DFT results

HSE06 + SOC run on junction between GaSb and Al₀.₈₁₂₅Ga₀.₁₈₇₅As₀.₂₅Sb₀.₇₅, coherently strained to (110)-oriented InAs finished: CBO (Al₀.₈₁₂₅Ga₀.₁₈₇₅As₀.₂₅Sb₀.₇₅ relative to GaSb) = 0.311 eV, VBO (GaSb relative to Al₀.₈₁₂₅Ga₀.₁₈₇₅As₀.₂₅Sb₀.₇₅) = 0.495 eV, theoretical Eg(GaSb) = 0.619 eV, theoretical Eg(Al₀.₈₁₂₅Ga₀.₁₈₇₅As₀.₂₅Sb₀.₇₅) = 1.425 eV
HSE06 + SOC run on junction between Si₀.₈₁₂₅Ge₀.₁₈₇₅ and Si, coherently strained to (110)-oriented Si finished: CBO (Si relative to Si₀.₈₁₂₅Ge₀.₁₈₇₅) = -0.039 eV, VBO (Si₀.₈₁₂₅Ge₀.₁₈₇₅ relative to Si) = 0.207 eV, theoretical Eg(Si₀.₈₁₂₅Ge₀.₁₈₇₅) = 0.955 eV, theoretical Eg(Si) = 1.123 eV
HSE06 + SOC run on Al0.0625Ga0.9375As0.1875Sb0.8125/Al0.25Ga0.75As0.625Sb0.375 on GaAs0.5Sb0.5(001) finished: CBO (Al₀.₂₅Ga₀.₇₅As₀.₆₂₅Sb₀.₃₇₅ relative to Al₀.₀₆₂₅Ga₀.₉₃₇₅As₀.₁₈₇₅Sb₀.₈₁₂₅) = -0.130 eV, VBO (Al₀.₀₆₂₅Ga₀.₉₃₇₅As₀.₁₈₇₅Sb₀.₈₁₂₅ relative to Al₀.₂₅Ga₀.₇₅As₀.₆₂₅Sb₀.₃₇₅) = 0.428 eV, theoretical Eg(Al₀.₀₆₂₅Ga₀.₉₃₇₅As₀.₁₈₇₅Sb₀.₈₁₂₅) = 0.697 eV, theoretical Eg(Al₀.₂₅Ga₀.₇₅As₀.₆₂₅Sb₀.₃₇₅) = 0.995 eV
a dielectric-dependent hybrid + SOC run on junction between PbHf₀.₂₅Ti₀.₇₅O₃ and KTa₀.₇₅Nb₀.₂₅O₃, coherently strained to (001)-oriented BaHf₀.₅Ti₀.₅O₃ (remark: this method failed a lab check: barrier for electrons) finished: CBO (KTa₀.₇₅Nb₀.₂₅O₃ relative to PbHf₀.₂₅Ti₀.₇₅O₃) = -0.027 eV
HSE06 + SOC run on junction between Al₀.₀₆₂₅Ga₀.₉₃₇₅Sb and In₀.₂₅Al₀.₃₁₂₅Ga₀.₄₃₇₅Sb, coherently strained to (001)-oriented InAs finished: CBO (In₀.₂₅Al₀.₃₁₂₅Ga₀.₄₃₇₅Sb relative to Al₀.₀₆₂₅Ga₀.₉₃₇₅Sb) = 0.194 eV, VBO (Al₀.₀₆₂₅Ga₀.₉₃₇₅Sb relative to In₀.₂₅Al₀.₃₁₂₅Ga₀.₄₃₇₅Sb) = 0.011 eV, theoretical Eg(Al₀.₀₆₂₅Ga₀.₉₃₇₅Sb) = 0.652 eV, theoretical Eg(In₀.₂₅Al₀.₃₁₂₅Ga₀.₄₃₇₅Sb) = 0.856 eV
HSE06 + SOC run on Ge/ZnSe on Ge(110) (remark: this method failed a lab check: barrier for electrons) finished: CBO (ZnSe relative to Ge) = 0.048 eV; vs lab value: the interface of Ge with ZnSe: conduction band offset 0.51 eV (ZnSe's edge is the higher, average of several measurements, amorphous and crystalline Ge, photoemission)
HSE06 + SOC run on junction between MgS₀.₁₂₅Se₀.₈₁₂₅Te₀.₀₆₂₅ and InP, coherently strained to (110)-oriented InP (remark: this method failed a lab check: barrier for electrons) finished: CBO (InP relative to MgS₀.₁₂₅Se₀.₈₁₂₅Te₀.₀₆₂₅) = -0.749 eV
a dielectric-dependent hybrid + SOC run on junction between SrSnO₃ and CaZr₀.₇₅Hf₀.₂₅O₃, coherently strained to (001)-oriented PbHf₀.₅Ti₀.₅O₃ (remark: this method failed a lab check: barrier for electrons) finished: CBO (CaZr₀.₇₅Hf₀.₂₅O₃ relative to SrSnO₃) = 2.063 eV